Simulation summary

GdBiCu₂O₂Se₂ (P4mm) was studied in r²SCAN, where its ΔHf equals -1.44 eV/atom.
Within r²SCAN, Ca2Rh5AgSi2 (P4/mbm) is found to have a principal EFG component Vzz at the Ca site of 2.67 ×10²¹ V/m², an EFG asymmetry (Ca) of 0.85, a Ca NQCC (absolute value) of 2.64 MHz, a highest-frequency Ca NQR line of 0.522 MHz, a principal EFG component Vzz at the Ag site of -1.10 ×10²¹ V/m² and an EFG asymmetry (Ag) of 0.00.